First-principles data

According to TASK, an In vacancy near the In-terminated InAs(001)/HfO$_2$ interface (3.5 Å into the InAs from interface 2, the lower cation-terminated (001) face of InAs against HfO2, at a site bonded to 4 As) (remark: one site in one model; shallow levels aren't counted; a nearby site is lower; a lower state of another sort isn't counted; the defect moves or rebonds away from this site) has a stable charge with the Fermi level at the VBM of InAs of 1 e and a stable charge with the Fermi level at the CBM of InAs of -3 e.